Calculated properties

Calculations on a nearest-neighbor $\mathrm{N_{O}}$–$\mathrm{H_{i}}$ pair in bixbyite scandium oxide (most stable configuration of each charge state) with HSE (remark: the pair may not be bound; not checked against measurements) yield a relaxation volume in charge state -2 with the Fermi level at the valence band maximum of 7.6 Å³, a V$_{rel}$ (q = -2, E$_F$ = CBM) of 5.0 Å³, a (dE_f/dε_∥)_min over orientations, (001) biaxial strain, tension positive, q = -2, E$_F$ = E$_{VBM}$ of -101 meV/%, a largest (most positive) strain derivative of the formation energy among defect orientations, (001) biaxial tension, charge state -2, Fermi level at the valence band maximum of -96 meV/%, a strain derivative of the defect formation energy for uniaxial stress along [110] (tensile strain positive), charge state -2, E$_F$ at the VBM, minimum over defect orientations of -55 meV/% and a max. dE_f/dε over orientations (uniaxial stress ∥ [110], tensile ε > 0, q = -2, E$_F$ = E$_{VBM}$) of -18 meV/%.

With r²SCAN, we obtain for a nearest-neighbor $\mathrm{Cl_{O}}$–$\mathrm{Zn_{Al}}$ pair in α-alumina (#167) (most stable configuration of each charge state) (remark: not checked against measurements) a relaxation volume in charge state +1 with the Fermi level at the valence band maximum of 17.0 Å³ and a V$_{rel}$ (q = +1, E$_F$ = CBM) of 24.9 Å³.